Crystal  Symmetry  Method  Remark  top zone-centre optical mode [cm⁻¹]
monoclinic Ba3MoO6  C2/m  DFT (PBEsol)  without LO-TO splitting  747
tetragonal Ti5Rh4Pt  P4/mmm  PET-OMat-S (machine-learned potential)  without LO-TO splitting  275
BaPdGeSi2  I4mm  rev-vdW-DF2  without LO-TO splitting  288
triclinic Pt2Cu13  P-1  EAM (force field)  without LO-TO splitting  271
monoclinic PdCuBr6  C2/m  rVV10  without LO-TO splitting  235
tetragonal ordered Ba0.25Ca0.75Se  P4/mmm  DFT (PBEsol)  without LO-TO splitting  228
orthorhombic LaZnGe2  Cmcm  SevenNet-l3i5 (machine-learned potential)  without LO-TO splitting  207
orthorhombic WPt5  Cmmm  EAM (force field)  without LO-TO splitting  158
monoclinic La3Ga2Ge4  C2/m  DFT (PBEsol)  without LO-TO splitting  223
rhombohedral MgSc4PdCu2  R-3m  PET-OMAD-S (machine-learned potential)  without LO-TO splitting  301
hexagonal Ca3PtGa3Sn2  P-62m  DFT (PBEsol)  without LO-TO splitting  221
monoclinic Rb2VSe5  C2  MACE-MPA-0 (machine-learned potential)  not the ground state; without LO-TO splitting  369